YbZrO$_3$ (#161) was studied in DFT (r2SCAN), where its electronic permittivity equals 8.71, its lowest optical vibration at Γ equals 100 cm⁻¹ and its highest vibration at Γ, with the longitudinal shift equals 681 cm⁻¹.
TlScS2 (R-3m) was studied in DFT (r2SCAN), where its electronic permittivity equals 7.83, its lowest optical vibration equals 52 cm⁻¹, its highest vibration at Γ, with the longitudinal shift equals 364 cm⁻¹, its largest principal refractive index equals 2.90 and its largest principal Born charge of Sc equals 4.41 e.
LiCd2BrCl4 (P3m1) was studied in DFT (r2SCAN), where its electronic permittivity equals 3.14.
SrO$_2$ (#139) was studied in DFT (r2SCAN), where its electronic permittivity equals 3.10, its lowest optical vibration at Γ equals 114 cm⁻¹, its highest vibration at Γ, with the longitudinal shift equals 928 cm⁻¹ and its mean frequency of the polar vibrations equals 188 cm⁻¹.
Within DFT (r2SCAN), LiZnPS$_4$ (#82) is found to have an electronic permittivity of 4.53, a lowest optical vibration at Γ of 87 cm⁻¹ and a highest vibration at Γ, with the longitudinal shift of 585 cm⁻¹.
BaGe$_2$As$_2$ (#105) was studied in DFT (r2SCAN), where its electronic permittivity equals 12.38, its lowest optical vibration at Γ equals 48 cm⁻¹ and its highest vibration at Γ, with the longitudinal shift equals 272 cm⁻¹.
Within DFT (r2SCAN), Li$_2$SiN$_2$ (#122) is found to have an electronic permittivity of 3.98, a lowest optical vibration of 208 cm⁻¹, a highest vibration at Γ, with the longitudinal shift of 1034 cm⁻¹ and a polar coupling factor 1/ε∞ − 1/ε0 of 0.150.
Within DFT (r2SCAN), Na5Li4Ta3S12 (Pmn21) is found to have an electronic permittivity of 3.66, a lowest optical vibration at Γ of 17 cm⁻¹, a highest vibration at Γ, with the longitudinal shift of 455 cm⁻¹ and a mean frequency of the polar vibrations of 179 cm⁻¹.
NaMgPO$_4$ (#82) was studied in DFT (r2SCAN), where its electronic permittivity equals 2.21, its lowest optical vibration at Γ equals 131 cm⁻¹ and its highest vibration at Γ, with the longitudinal shift equals 1132 cm⁻¹.
Ba$_3$Ti$_2$O$_7$ (#42) was studied in DFT (r2SCAN), where its electronic permittivity equals 4.87, its lowest optical vibration at Γ equals 79 cm⁻¹, its highest vibration at Γ, with the longitudinal shift equals 657 cm⁻¹ and its mean frequency of the polar vibrations equals 199 cm⁻¹.
Within DFT (r2SCAN), KAgSe (#129) is found to have an electronic permittivity of 5.52.
InS (#58) was studied in DFT (r2SCAN), where its electronic permittivity equals 7.85, its lowest optical vibration at Γ equals 41 cm⁻¹ and its highest vibration at Γ, with the longitudinal shift equals 338 cm⁻¹.